When B on the P site in indium phosphide (InP) is calculated with r2SCAN+rVV10, the Bader charge of the B atom (defect charge -1) is -0.77 e and the Bader charge of the B atom (defect charge -2) is -0.80 e.
We ran DFT-r2SCAN on B in an interstitial position in germanium (Ge) (remark: the guest may have taken a host atom's site) and found that its Bader charge of the B atom (defect charge +1) is -0.48 e.
We ran r2SCAN+rVV10 on a neutral B atom on Ga's site in H-terminated GaN(0001)-(2×2) with N adatoms (surface cell area 1.05 nm²) (remark: includes a rearrangement of the surface; the dopant has lost some of that site's bonds) and found that its Bader charge of the B atom (in the top atomic layer (a site that bears an adatom)) is 2.25 e.
We ran r2SCAN+rVV10 on B in an interstitial position in indium arsenide (InAs) and found that its Bader charge of the B atom (defect charge +3) is 0.13 e and its Bader charge of the B atom (defect charge +1) is -0.27 e.